Simulation summary

[PBEsol] rock-salt RbF (Fm-3m), -1% uniaxial strain along [001]: lowest optical phonon at the zone centre (negative if imaginary) = 146.7 cm⁻¹, mean electronic relative permittivity = 2.148, long-wavelength refractive index (mean over directions) = 1.466, birefringence (extraordinary less ordinary index) = 0.002 [measured: unstrained RbF (Fm-3m): electronic permittivity = 1.9 (table mostly at 300 K); unstrained RbF (cubic, Fm-3m): refractive index = 1.396 (at 589 nm)]